[SevenNet-0 (machine-learned potential)] ScFe₄Ga (No. 216), Co substitutional on Fe (Co_Fe), 1 out of 16: ΔE_sub = -0.09 eV
[HISS] Pd4Cu5 (Immm), (010) surface, 8.0 Å film (remark: doubtful: it includes the strain energy of another functional's geometry): specific surface energy = 1.65 J m⁻²
[GW (G0W0 from HSE06)] Ga₃N₂P (No. 146), In substitutional on Ga (In_Ga) (next to 3 N and 1 P), 1 out of 24: calculated widest band gap in the vicinity of the Fermi level = 1.350 eV, calculated electronic gap between occupied and empty levels = 1.350 eV
[GGA-PBEsol] Sr₃CaAu₆Ag₂ (No. 22): heat of formation = -0.57 eV per atom
[HSE06] Pd₂NiTe₂ (No. 72), (010) slab, slab thickness = 22.5 Å: mean density of states in a window of roughly ±0.2 eV centred on EF = 0.426 states/eV per atom
[MS0] TiCrP₈ (No. 5): calculated band gap Eg = 0.00 eV
[MACE-MPA-0+D3(BJ) (machine-learned potential)] MgVI4 (R-3m), Sc substituting for Mg, 1 in 4: ΔE_sub = -0.17 eV
[PET-OMat-S (machine-learned potential)] orthorhombic Cd₂SnO₄, Pb substitutional on Cd (Pb_Cd), 1 out of 8: ΔE_sub = 0.37 eV
[r²SCAN+D3(BJ)] β-TeI (No. 12), sheet, 1 ML: VBM depth below vacuum = 6.07 eV
[PET-OMAD-S (machine-learned potential)] WTi₂Si₂C₅ (No. 160), B substitutional on C (B_C) (site 3 of 5), 1 out of 20: ΔE_sub = 2.07 eV
[HSE12s] Pb₂ZrNbO₆ (No. 160): mean density of states in a window of roughly ±0.4 eV centred on EF = 0.347 states/eV per atom
[BEEF-vdW] ferroelectric LiTaO₃ (No. 161), Ga substitutional on Ta (Ga_Ta), doped with 12.5% gallium: total magnetization of the cell = 2 Bohr magnetons, largest atomic spin magnetic moment = 0.466 Bohr magnetons
[HISS] Ti₄MoN₄ (No. 87), (100) slab, slab thickness = 9.9 Å (remark: doubtful: it includes the strain energy of another functional's geometry): specific surface energy = 2.56 J m⁻²
[r²SCAN] C49 HfGe₂: calculated band gap Eg = 0.00 eV; vs experimental value: band gap 0 eV (a metal, no gap)
[HSE06] SrPdIn (P31m), neutral Pd-on-Sr antisite, 27-atom cell, from the pure elements (remark: doubtful: it includes the strain energy of another functional's geometry): formation energy E_f = 0.90 eV
[MACE-MPA-0 (machine-learned potential)] TaMn₄Al₃ (No. 123): mean atomic volume = 13.4 A^3/atom
[r²SCAN] Mg4GaSn3 (P4/mmm), neutral Sn vacancy (site 2 of 2), 32-atom cell, from the pure elements (remark: doubtful): formation energy E_f = 0.22 eV
[r²SCAN] Sr₂SnS₃ (No. 15): calculated band gap Eg = 2.10 eV
[GGA-PBEsol] Mg₂Ge₃O₈ (No. 186), neutral interstitial Li (Liᵢ), 26-atom cell, μi = μi(pure element): formation energy E_f = -0.59 eV
[GGA-PBEsol] Fe₂Co₂Pd, (101) film, thickness ≈ 11 Å, indices referred to the ordered cell, Pt substituted for the outermost Co: calculated band gap Eg = 0.00 eV
[HSE06] AsP, Ge substituting for As in a sheet, 12.5% Ge: VBM depth below vacuum = 5.83 eV
[RS-DDH] Li2MnSiO4 (Pmn21), Bi substituting for Mn, 1 in 4 (remark: doubtful): calculated widest band gap in the vicinity of the Fermi level = 2.936 eV
[HSE06] RuIr2Si2 (P-3m1) (remark: doubtful: it includes the strain energy of another functional's geometry): heat of formation = -0.71 eV per atom
[r²SCAN] Sc₆IrO₁₂ (No. 148): lattice constant a = 9.236 Å, c lattice constant = 8.725 Å